At the HSE06 on r²SCAN geometries level, an O atom (bonded to 2 In and 1 Ga; 3.03 Å from the defect) at interstitial H (charge +1; as a hydroxyl; nearest metals Ga at 2.3 Å, In at 2.6 Å, Ga at 2.6 Å, Zn at 2.7 Å and Ga at 2.9 Å) in InGaZnO₄ in the amorphous state (remark: such values missed their lab check; a learned potential made the glass) shows a quadrupole coupling C_Q of ¹⁷O of 4.26 MHz.